Computed values

formula  system  method  remark  log10 of the surface reaction rate constant relative to the adsorbed state, k in s⁻¹, T = 250 °C
amorphous HfO2 with 6.7 OH per nm²  reaction [C6H6N]* + GaCl3 → Cl* + [C6H6N]GaCl2 at a full inhibitor layer of aniline (bound by aniline + OH* → C6H6N* + H2O; 4.2 per nm²), less one molecule per cell,, 1.19 nm² cell, gas at 10 Pa  transition-state theory on HSE06-D3(BJ)//r2SCAN+rVV10  not checked against measurements; from a constrained structure, not a true saddle; one patch of a glass that a learned potential made; with estimated vibrations  6.5